{"formula": "In-Ga-Zn oxide (amorphous, 5:1:6 metal atomic ratio)", "case": "O atom (neighbours Ga at 1.97 Å (which has 5 O), Zn at 2.01 Å (4 O), In at 2.19 Å (4 O), In at 2.27 Å (4 O); 2.77 Å from the defect) at an O vacancy with one H 3.5 Å away (charge 0; as H on metal; the missing O was bonded to 3 In; the metals nearest to the vacant site are In at 2.0 Å, In at 2.3 Å, In at 2.5 Å, In at 2.8 Å and Zn at 3.4 Å)", "xc": "LAK on r²SCAN geometries", "remark": "a learned potential made the glass; it may ionize in a larger cell; this form is never the stable one in HSE06", "local s spin magnetization inside the PAW sphere [electrons]": 0.006, "spin-up minus spin-down p occupancy of the atom's PAW sphere [electrons]": 0.061}
{"formula": "wurtzite ZnO with 25% Ca on the cation sublattice", "case": "(0001) film at -3% biaxial strain, one quasi-random Zn36Ca12O48 cell, uniform polarization reversal through the layered hexagonal structure", "xc": "r²SCAN+rVV10", "remark": "not checked against measurements", "polarization reversal barrier [meV per formula unit]": 276.2, "total energy change on polarization reversal with the dopant configuration frozen [meV per formula unit]": 5.9, "spontaneous polarization Ps (half the switched charge along c) [μC cm⁻²]": 85.5}
{"formula": "reaction Hf(N(CH3)2)* → Hf(CH3NCH2)* + H* on Si-terminated HfSi(210) (axes b < c < a)", "xc": "r²SCAN+rVV10//rev-vdW-DF2", "remark": "this method puts whole depositions too far uphill", "reaction energy at infinite separation of the adsorbed species [eV]": 0.22}
{"formula": "amorphous In-Ga-O with In:Ga = 3:1", "case": "O atom (bonded to 3 In and 1 Ga; 3.87 Å from the defect) at interstitial H (charge -1; as a hydroxyl; nearest metals In at 2.6 Å, In at 2.6 Å, In at 2.9 Å, In at 3.2 Å and In at 3.5 Å)", "xc": "r2SCAN", "remark": "such values missed their lab check; a learned potential made the glass; metals trap two of the electrons, and in HSE06 such forms are almost never as stable as charge +1", "NQCC C_Q for ¹⁷O [MHz]": 2.45, "ηQ": 0.11}
{"formula": "single tantalum adatom at an A-type step, with its square microfacet, on Zr(0001)", "xc": "r²SCAN+rVV10", "remark": "this method missed its lab check on metal adatoms; the adatom is metastable, as it's lower once it enters or rearranges the surface; the slab's magnetism may be an artefact", "adsorption energy at the step foot, relative to the free atom (negative = bound) [eV]": -6.740}
{"formula": "chlorine-terminated (100) surface of Si0.5Ge0.5 in the 2×1 reconstruction, each dimer atom singly capped, following adsorption of 13.1 oxygen atoms per square nanometer", "case": "1.23 nm² cell", "xc": "r²SCAN+rVV10", "remark": "a rebuilt layer, which a real surface needn't reach; from a provisional projection; one random arrangement of the alloy", "pre-modification mean ICOHP of intact back-bonds to Ge and Si at surface Si sites that receive 2 added O [eV]": -5.45, "mean ICOHP of the unbroken Si–Ge and Si–Si backbonds after surface modification (surface Si bound to 2 of the added O atoms) [eV]": -5.46}
{"formula": "In-Ga-Zn oxide (amorphous, 1:3:2 metal atomic ratio)", "case": "O atom (bonded to 2 Ga and 1 Zn; 2.93 Å from the defect) at interstitial H (charge +1; as a hydroxyl; nearest metals Ga at 2.4 Å, In at 2.6 Å, Ga at 2.7 Å, Zn at 2.9 Å and Ga at 3.2 Å)", "xc": "r2SCAN", "remark": "such values missed their lab check; a learned potential made the glass", "NQCC C_Q for ¹⁷O [MHz]": -4.50, "ηQ": 0.74}
{"formula": "α-cristobalite SiO2(101) surface with 4.9 single silanol groups/nm²", "case": "reaction OH* + NH3 → NH2* + H2O (surface group's replacement), 1.63 nm² cell", "xc": "transition-state theory on r²SCAN+rVV10", "remark": "not checked against measurements; a higher saddle may lie on the way", "base-10 logarithm of the forward reaction rate (s⁻¹ per vacant site) for the gaseous reactant at 1 Torr and 100 °C": -12.3, "base-10 logarithm of the forward reaction rate (s⁻¹ per vacant site) for the gaseous reactant at 1 Torr and 200 °C": -9.4, "base-10 logarithm of the forward reaction rate (s⁻¹ per vacant site) for the gaseous reactant at 1 Torr and 300 °C": -7.5, "base-10 logarithm of the forward reaction rate (s⁻¹ per vacant site) for the gaseous reactant at 1 Torr and 400 °C": -6.1, "log10(k/s⁻¹) from the adsorbed state at 100 °C": -11.4, "log10(k/s⁻¹) from the adsorbed state at 200 °C": -6.6}
{"formula": "Zn cluster with 2 atoms on Cu(111)", "case": "lowest form found, unreacted with the surface", "xc": "PBEsol", "remark": "the same calculation in r2SCAN+rVV10 missed its lab check", "energy gain per atom on clustering of isolated adatoms (positive if clustering is favourable) [eV]": 0.00, "ΔE for detaching one adatom to infinite separation on the surface [eV]": 0.00, "ΔE per atom relative to bulk metal [eV]": 0.17, "binding energy per atom relative to free atoms (positive = bound) [eV]": 1.41}
{"formula": "Al(OH)2(H2O)–SbH2 + H3O⁺(aq) (Al–Sb acid hydrolysis, AlSb cluster model)", "case": "3 further explicit waters, etchant at 1 mol/L, hydrolysis", "xc": "PBE0-D3(BJ)/SMD//B3LYP-D4", "remark": "this method missed its lab check; the change with temperature is unreliable; the metal has fewer neighbors than in many solids, so may react far more easily than its film; the metal may hold too few waters; ωB97M-V's barriers on metals are below measured ones", "log10 of the Eyring rate constant per bond (s⁻¹) at 80 °C and 1 M etchant": 6.6, "log10 of the Eyring rate constant per bond (s⁻¹) at 160 °C and 1 M etchant": 6.8}
{"formula": "TaC", "sg": "Fm-3m", "case": "free-standing 0.67 nm thick (100) film, 3 atomic layers, 300 K, current along [011]", "xc": "r2SCAN", "remark": "not checked against measurements", "Sharvin conductance per unit width [G₀/nm]": 8.60, "ballistic conductance per unit cross-sectional area [×10¹⁵ S/m²]": 0.995, "conductance per unit cross section relative to bulk in the ballistic limit": 0.927, "CRTA conductivity divided by the bulk value at identical τ": 0.777}
{"formula": "Mg solute at the CSL-matched Mo(110)‖Ti(0001) interface", "case": "one solute atom per 1.05 nm², matched at 15:14 surface cells, rotated by 0.4°, Ti strained by 1.4% and -0.6%", "xc": "RPBE", "remark": "the same calculation in r2SCAN missed its lab check; an idealized interface, with no sites tried inside the Ti; the partner has distorted; a lower, rearranged form isn't counted; the host has moments that may be an artifact", "change in Griffith work of interfacial separation per solute atom (Rice-Wang, negative if embrittling), solute on the molybdenum fracture surface [eV]": -1.22}
{"formula": "(0001) face of beta-Si3N4 carrying 6.0 NH2 sites and 6.0 NH sites per nm²", "case": "band of the Si-N stretch of NH2 bonded to Si (mixed with the motion of the slab's own bonds; rock of NH2 bonded to Si; 7 modes per cell) at the reacting site after the step N-MoF5* + N2H4 → N-MoF4(NHNH2)* + HF (earlier: MoF6 binds at N-H and loses F as HF; one surface proton had also moved), 1.5 nm² cell", "xc": "r²SCAN+rVV10", "remark": "such values missed their lab check in r2SCAN+rVV10; the product may have lower forms", "ω_harm (lowest mode of the band) [cm^-1]": 841, "maximum harmonic wavenumber among the band's modes [cm^-1]": 913, "harmonic wavenumber ν̃ probed by a surface-normal electric field [cm^-1]": 892, "harmonic wavenumber ν̃ probed by an in-plane electric field [cm^-1]": 874}
{"formula": "WS2", "case": "recoiling W atom, 2H polytype, bonded to 6 S, 150-atom cell at 0 K, at r2SCAN+rVV10's lattice, kicked along [-1 0.5 0.5 0.29], 24° from pointing at a bonded neighbour, on a line that passes 1.0 Å from the S atom 2.2 Å ahead, one trajectory after a recoil of 20.6 eV", "xc": "r²SCAN molecular dynamics", "time of maximum potential energy [fs]": 130.9, "PKA displacement magnitude Δr at maximum E_pot [Å]": 2.86, "minimum S–S distance reached in the cell [Å]": 2.26, "d_min(S–W) reached in the cell [Å]": 1.79, "minimum W–W distance reached in the cell [Å]": 2.27}
{"formula": "amorphous Ga-Zn-O with Ga:Zn = 5:1", "case": "O atom (neighbours Ga at 1.86 Å (which has 4 O), Ga at 1.86 Å (4 O), Ga at 1.97 Å (4 O); 2.4 Å from the defect) at an O vacancy (charge 0; the missing O was bonded to 3 Ga; nearest metals Ga at 1.4 Å, Ga at 1.6 Å, Ga at 2.0 Å, Ga at 2.8 Å and Zn at 3.1 Å)", "xc": "r²SCAN with half a core hole", "remark": "such values missed their lab check; a learned potential made the glass", "O K-edge absorption onset shift relative to the same atom without the defect [eV]": -0.48, "O K-edge XAS spectral centroid relative to that of the same atom in the absence of the defect [eV]": -0.26}
{"formula": "O on hfac-precovered Ru(0001) (1.3 hfac nm⁻²)", "case": "1.59 nm² cell, hfac: hexafluoroacetylacetonate", "xc": "rev-vdW-DF2", "remark": "this method missed its lab check on clean surfaces; the clean surface's cell may differ in width", "adsorption energy relative to that on the clean surface (positive = destabilized) [eV]": -0.07}
{"formula": "α-Al2O3", "sg": "R-3c", "case": "Mg on Al's site next to Mg on Al's site, in its lowest form at each charge", "xc": "DD-r²SCAN", "remark": "the supercell may bias an open shell's anisotropy; not checked against measurements", "algebraically smallest eigenvalue of Pij, the elastic dipole tensor, in the -1 charge state with EF at the valence-band edge (positive if the crystal expands) [eV]": 9.8, "intermediate principal value of the elastic dipole tensor (positive = expansive) for charge state -1, Fermi level at the VBM [eV]": 19.1, "P_max(q = -1, EF = E_VBM), largest eigenvalue of the elastic dipole tensor (positive = expansion) [eV]": 22.0}
{"formula": "low-density a-InGaZnO4 (ρ = 4.75 g/cm³)", "case": "O atom (neighbours Ga at 1.88 Å (which has 4 O), In at 2.04 Å (4 O), In at 2.19 Å (4 O); 3.09 Å from the defect) at an O vacancy (charge +2; the missing O was bonded to 1 In, 1 Ga and 1 Zn; nearest metals In at 2.4 Å, Zn at 2.5 Å, Ga at 3.0 Å, Ga at 3.4 Å and Zn at 3.8 Å), 1 eV broadening, energy scale calibrated to ZnO's measured peak", "xc": "r²SCAN with half a core hole", "remark": "not checked against measurements; a learned potential made the glass; includes a lasting rearrangement of the glass", "cross section at the 1st of 2 maxima in the O K-edge NEXAFS spectrum [Mb]": 1.05, "O K-edge XAS intensity at the top of peak 2 of 2 (as a cross section) [Mb]": 0.72}
{"formula": "sublimation K4(OSiMe3)4(s) → K4(OSiMe3)4(g)", "case": "molecular crystal, space group F-43c, 2 formula units per primitive cell", "xc": "rev-vdW-DF2", "remark": "this method missed its lab check on differences between like compounds; probably too high, as the crystal has no thermal expansion or disorder", "S_gas − S_solid at 298 K and 1 bar [J/(mol K)]": 321}
{"formula": "amorphous In-Zn-O with In:Zn = 5:1", "case": "Zn atom (neighbours O at 1.93, 1.98, 1.98 and 2.11 Å; nearest metal Zn at 3.15 Å; 4.17 Å from the defect) at interstitial H (charge 0; as H on metal; nearest metals Zn at 1.8 Å, In at 2.2 Å, In at 2.8 Å, In at 3.0 Å and Zn at 3.1 Å)", "xc": "HSE06 on r²SCAN geometries", "remark": "a learned potential made the glass; the structure isn't a minimum in HSE06; the isotropic part lacks core polarization; this form is never the stable one in HSE06", "isotropic ⁶⁷Zn hyperfine coupling constant [MHz]": -11.5, "smallest-magnitude ⁶⁷Zn A-tensor principal component [MHz]": -5.6, "⁶⁷Zn hyperfine tensor eigenvalue of second-largest magnitude [MHz]": -14.1, "principal ⁶⁷Zn hyperfine coupling constant of largest magnitude [MHz]": -14.7}
{"formula": "hydroxylated monoclinic ZrO2(001), with 7.5 bridging OH per nm²", "case": "C atom (in C5H7O2; bonded to 3 H and C; one of 2 alike) of reacted acetylacetone (enol) (split into C5H7O2 (on Zr) and H (on O)), coverage 0.93 per nm²", "xc": "r²SCAN ΔSCF on r²SCAN+rVV10 geometries", "remark": "not checked against measurements; other products may be lower", "core-level C 1s binding-energy shift relative to C bonded to 3 H and C in gaseous Hacac, a mean over 2 such atoms [eV]": -1.25, "initial-state part of the C 1s shift (relative to C bonded to 3 H and C in gaseous Hacac, a mean over 2 such atoms) [eV]": -0.03, "final-state (screening) part of the C 1s shift (relative to C bonded to 3 H and C in gaseous Hacac, a mean over 2 such atoms) [eV]": -1.22}
{"formula": "saddle point for N migration into the Co/Si-terminated (100) surface of CoSi", "case": "the most weakly bound atom of an adsorbed layer of 5.1 N atoms/nm² (4 per cell), with the others left on the surface, between its most stable site up to 2.15 Å deep and that 2.15 to 4.3 Å deep", "xc": "rev-vdW-DF2", "remark": "the saddle leads to a state with another adatom moved", "N local-mode frequency, lower of two normal to the migration path, host frozen [cm^-1]": 387, "higher frequency of the two N modes orthogonal to the reaction coordinate in a rigid host [cm^-1]": 820}
{"formula": "diamond cubic elemental silicon", "sg": "Fd-3m", "case": "nickel in an interstitial position neighboring substitutional boron, charge 0, spin 1/2, about Cs symmetry, nucleus: B with 4 Si at 2.07 to 2.17 Å and 1 Ni at 2.10 Å, part of the defect, 2.1 Å from the atom with the most spin", "xc": "PBEsol on HSE06 geometries", "remark": "another electronic state than HSE06's", "isotropic component of the boron-11 hyperfine interaction [MHz]": -0.04, "dipolar hyperfine coupling T of ¹¹B (A∥ = a_iso + 2T) [MHz]": -0.58, "net spin within the atom's Voronoi cell [electrons]": 0.012}
{"formula": "protonolysis reaction GeH3I(g) + HI(g) → GeH2I2(g) + H2(g)", "xc": "PBE0-D3(BJ)//ωB97X-D3(BJ)", "remark": "the same calculation in ωB97M-V missed its lab check on activation energies", "enthalpy of the singlet transition state relative to the separated reactants at 298 K [kJ mol⁻¹]": 128.1}
{"formula": "substitution of C6H6O for H2O in aqueous [TiO(H2O)5]²⁺ to form [Ti(C6H5O)(OH)(H2O)4]²⁺", "case": "ligand, in any protonation state: phenolate", "xc": "r²SCAN-D4/SMD//B3LYP-D4 with no outer waters", "remark": "not checked against measurements, and ωB97M-V/SMD's mean absolute error on binding constants is 9.3 log units", "log Keq at 25 °C": 0.0}
{"formula": "Ir (iridium)", "sg": "Fm-3m", "case": "freestanding [100]-oriented nanowire, 2.04 nm in diameter,, 88 atoms per repeat", "xc": "r2SCAN", "remark": "not checked against measurements", "per-atom excess energy E_exc vs. bulk (0 K) [eV atom⁻¹]": 0.577, "surface excess energy based on nominal area at 0 K [J/m²]": 3.30}
{"formula": "rutile titanium(IV) oxide", "case": "iron atom occupying a titanium lattice site, charge -1, spin 5/2, about D2h symmetry, nucleus: O with 3 Ti at 1.95 to 1.98 Å, 4.52 Å from the atom with the most spin, mean of 2 alike", "xc": "HSE06", "¹⁷O hyperfine coupling (Axx + Ayy + Azz)/3 [MHz]": -0.23, "uniaxial hyperfine constant b of the oxygen-17 nucleus (A∥ = a + 2b) [MHz]": -0.17, "¹⁷O NQCC [MHz]": 1.65, "quadrupolar asymmetry parameter ηQ": 0.77, "net spin within the atom's Voronoi cell [electrons]": 0.003, "site-projected net spin of p character (PAW sphere) [electrons]": 0.001}
{"formula": "SiH3CH3 on PF3-covered, Si-terminated Mo3Si(110) (PF3 coverage 3.7 nm⁻²)", "case": "1.35 nm² cell", "xc": "rev-vdW-DF2", "remark": "this method missed its lab check on clean surfaces; the layer rearranges into a higher form than its reference, and a lower one may exist", "chemisorption or physisorption energy (negative if bound) [eV]": -0.97, "adsorption energy relative to that on the clean surface (positive = destabilized) [eV]": 0.46}
{"formula": "CH3CNCH adsorbed on Co/Si-terminated CoSi2(110)", "xc": "rev-vdW-DF2", "closest C(ads)–Si(surf) contact [Å]": 1.88, "closest C(ads)–Co(surf) contact [Å]": 2.06, "closest N(ads)–Co(surf) contact [Å]": 2.09, "internal C-H bond length of the adsorbate [Å]": 1.10, "internal C-N bond length of the adsorbate [Å]": 1.36, "C–C bond distance in the adsorbate [Å]": 1.50}
{"formula": "BaZrO3", "sg": "Pm-3m", "case": "cleavage on the (100) plane, cubic perovskite structure, cut between atomic planes 2.10 Å apart, with Zr and O outermost on one side and Ba and O on the other", "xc": "r2SCAN", "unrelaxed E_sep (opening δ = 0.15 Å) [J/m²]": 0.099, "unrelaxed E_sep (opening δ = 0.3 Å) [J/m²]": 0.322, "unrelaxed E_sep (opening δ = 0.45 Å) [J/m²]": 0.589, "unrelaxed E_sep (opening δ = 0.6 Å) [J/m²]": 0.861, "unrelaxed E_sep (opening δ = 0.8 Å) [J/m²]": 1.196, "unrelaxed E_sep (opening δ = 1.05 Å) [J/m²]": 1.546}
{"formula": "reaction CO* → C* + O* on Al/Co-terminated CoAl(110) precovered with 6.6 O per nm²", "case": "0.91 nm² cell", "xc": "harmonic transition-state theory on optB88-vdW//rev-vdW-DF2", "remark": "the same calculation in rev-vdW-DF2 missed its lab check on clean surfaces' barriers", "log10 of the backward rate constant in site⁻¹ s⁻¹ at 300 °C and unit coverages": -0.7}
{"formula": "BiSbTe3", "sg": "P2/m", "case": "palladium atom occupying a bismuth lattice site, an ordered alloy", "xc": "r²SCAN+rVV10", "net atomic charge of Pd from Bader analysis, defect charge state 0 [e]": 0.00, "net atomic charge of Pd from Bader analysis, defect charge state -1 [e]": -0.05, "net atomic charge of Pd from Bader analysis, defect charge state -3 [e]": -0.28}